DFT results

When gaseous SiH(NH2)3 (name: triaminosilane) is calculated with ωB97M-V//ωB97X-D3(BJ), the ΔE_relax (cation, neutral geometry → cation geometry) is -0.57 eV. We ran ωB97M-V//ωB97X-D3(BJ) on gaseous InMe(NH3) (name: ammine(methyl)indium) and found that its ΔE_relax (cation, neutral geometry → cation geometry) is -0.30 eV. When gaseous BMe2(PH3) (name: dimethyl(phosphine)boron) is calculated with ωB97M-V//ωB97X-D3(BJ), the ΔE_relax (cation, neutral geometry → cation geometry) is -0.49 eV. When gaseous GeH2(C2H4) (name: (ethylene)dihydridogermanium) is calculated with ωB97M-V//ωB97X-D3(BJ), the ΔE_relax (cation, neutral geometry → cation geometry) is -0.52 eV. When gaseous SnH2F2 (name: difluorodihydridotin) is calculated with ωB97M-V//ωB97X-D3(BJ), the ΔE_relax (cation, neutral geometry → cation geometry) is -0.68 eV. When gaseous ZrOBr (name: bromooxozirconium) is calculated with ωB97M-V//ωB97X-D3(BJ), the ΔE_relax (cation, neutral geometry → cation geometry) is -0.10 eV. We ran ωB97M-V//ωB97X-D3(BJ) on gaseous AlMe2(AsH3) (name: (arsine)dimethylaluminium) and found that its ΔE_relax (cation, neutral geometry → cation geometry) is -0.86 eV and its energy of the optimised anion relative to the vertically formed anion is -0.36 eV. We ran ωB97M-V//ωB97X-D3(BJ) on gaseous Al(NMe2)3 (name: tris(dimethylamido)aluminium) and found that its ΔE_relax (cation, neutral geometry → cation geometry) is -0.36 eV. When gaseous Ta(NH2)4 (name: tetraamidotantalum) is calculated with ωB97M-V//ωB97X-D3(BJ), the ΔE_relax (cation, neutral geometry → cation geometry) is -0.67 eV. When gaseous SiCl3(OSiH3) (name: trichloro(siloxy)silane) is calculated with ωB97M-V//ωB97X-D3(BJ), the ΔE_relax (cation, neutral geometry → cation geometry) is -0.96 eV. We ran ωB97M-V//ωB97X-D3(BJ) on gaseous GeH3Et (name: ethylgermane) and found that its ΔE_relax (cation, neutral geometry → cation geometry) is -1.05 eV. We ran ωB97M-V//ωB97X-D3(BJ) on gaseous Ge(SH) (name: (sulfanyl)germanium) and found that its ΔE_relax (cation, neutral geometry → cation geometry) is -0.06 eV and its energy of the optimised anion relative to the vertically formed anion is -0.17 eV. When gaseous nPrCHO (name: butanal) is calculated with ωB97M-V//ωB97X-D3(BJ), the ΔE_relax (cation, neutral geometry → cation geometry) is -0.12 eV. We ran ωB97M-V//ωB97X-D3(BJ) on gaseous CFClBr (name: bromochlorofluoromethyl radical) and found that its ΔE_relax (cation, neutral geometry → cation geometry) is -0.97 eV and its energy of the optimised anion relative to the vertically formed anion is -1.35 eV. When gaseous CH2FCH=CH2 (name: 3-fluoropropene) is calculated with ωB97M-V//ωB97X-D3(BJ), the ΔE_relax (cation, neutral geometry → cation geometry) is -0.25 eV. We ran ωB97M-V//ωB97X-D3(BJ) on gaseous Mg(SH) (name: (sulfanyl)magnesium) and found that its ΔE_relax (cation, neutral geometry → cation geometry) is -0.04 eV and its energy of the optimised anion relative to the vertically formed anion is -0.11 eV. We ran ωB97M-V//ωB97X-D3(BJ) on gaseous PO(OH) (name: hydroxooxophosphorus) and found that its ΔE_relax (cation, neutral geometry → cation geometry) is -0.21 eV. When gaseous ZrS (name: zirconium monosulfide) is calculated with ωB97M-V//ωB97X-D3(BJ) (remark: a ground state's spin is unsure; spin-contaminated; not a one-electron transition, so may not be a spectrum's first strong band), the ΔE_relax (cation, neutral geometry → cation geometry) is -0.01 eV. We ran ωB97M-V//ωB97X-D3(BJ) on gaseous SnMe3(CF3) (name: trimethyl(trifluoromethyl)tin) and found that its ΔE_relax (cation, neutral geometry → cation geometry) is -1.31 eV. We ran ωB97M-V//ωB97X-D3(BJ) on gaseous ScCl2 (name: scandium dichloride) and found that its ΔE_relax (cation, neutral geometry → cation geometry) is -0.61 eV. We ran ωB97M-V//ωB97X-D3(BJ) on gaseous IrO2(OH)2 (name: dihydroxodioxoiridium) and found that its ΔE_relax (cation, neutral geometry → cation geometry) is -0.34 eV and its energy of the optimised anion relative to the vertically formed anion is -1.02 eV. When gaseous Cu(acac)(PH3) (name: (acetylacetonato)(phosphine)copper) is calculated with ωB97M-V//ωB97X-D3(BJ), the ΔE_relax (cation, neutral geometry → cation geometry) is -0.55 eV. We ran ωB97M-V//ωB97X-D3(BJ) on gaseous GaClI2 (name: chlorodiiodogallium) and found that its ΔE_relax (cation, neutral geometry → cation geometry) is -0.48 eV and its energy of the optimised anion relative to the vertically formed anion is -1.30 eV. When gaseous SF4 (name: sulfur tetrafluoride) is calculated with ωB97M-V//ωB97X-D3(BJ), the ΔE_relax (cation, neutral geometry → cation geometry) is -1.03 eV.